Computed values

Compound & Space group & Case & Method & Theoretical band-gap energy [eV] & expt. \\
\hline
MgZr2Rh & P4mm, tetragonal & pressure: 6 GPa & HISS & 0.00 & - \\
palladium diphosphide & C2/c, monoclinic & -1.6% [001] uniaxial strain & evGW0@r2SCAN & 0.59 & unstrained PdP2 (C2/c): band gap = 0.65 eV \\
BeZnSTe & R3m, rhombohedral & +1.6% [0001] uniaxial strain & hybrid DFT (HSE06) & 1.63 & - \\
Zr3TaN & Pm-3m, cubic & - & SCAN & 0.00 & - \\